crystal & space group & system & theory & result \\
\hline
SrAg4Sb2 & R-3m & +1% uniaxial strain along [11-20] & PET-OMat-S (machine-learned potential) & strain-induced change in total energy 0.232 meV per atom; uniaxial tensile stress (negative in compression) 0.341 GPa \\
Ti2Nb2CN3 & P4mm & - & DFT (PBEsol) & mean density of states in a window of roughly ±0.2 eV centred on E$_{F}$ 0.406 states/eV per atom \\